According to r²SCAN+D4, triclinic phosphorus pentasulfide (No. 2) has a net magnetic moment μ of 0.00 μB/atom.
According to DD-RSH-CAM with spin-orbit coupling, rhombohedral Rb4SnCl6 (No. 167) has a calculated DD-RSH-CAM direct–fundamental gap difference E_g,dir − E_g of 0.01 eV.
According to DFT-r2SCAN, BeCl2 (I-43m) has an electronic contribution to the dielectric constant from r2SCAN of 2.34.
At the DFT-r2SCAN level, orthorhombic TlAuCl2 (No. 67) shows a crystal density of 6.63 g/cm³, a ΔE vs. competing phases of 28 meV atom⁻¹ and an atomization energy per atom of 2.78 eV atom⁻¹.
According to DFT-r2SCAN, TiWC2 (R-3m) has a formation energy per atom of -0.50 eV atom⁻¹.
At the DFT-r2SCAN level, orthorhombic Cs2TlFeO4 (No. 20) shows a site magnetic moment (max.) of 3.55 Bohr magnetons, a magnetization of 0.00 T and a min(E_non-FM) − E_FM of -52 meV per magnetic atom.
At the DFT-HSE06 level, orthorhombic TlNbTeO6 (No. 46) shows a calculated smallest direct band-gap energy E_g,dir of 4.54 eV, a crystal density of 6.34 g/cm³ and a ΔE vs. competing phases of -63 meV atom⁻¹.
According to DFT-r2SCAN, EuScO3 (Pnma) has a crystal density of 6.44 g/cm³, a ΔE vs. competing phases of 5 meV atom⁻¹ and an atomization energy per atom of 6.44 eV atom⁻¹.